Within PBEsol, monoclinic Co2FeS4 (space group C2/m) is found to have a density of 5.521 g/cm³, a mean distance to the nearest neighbour of 2.202 Å, a lattice constant a of 11.02 Å, a lattice constant b of 3.293 Å, a lattice constant c of 5.701 Å and a β of the conventional cell of 118.6 °.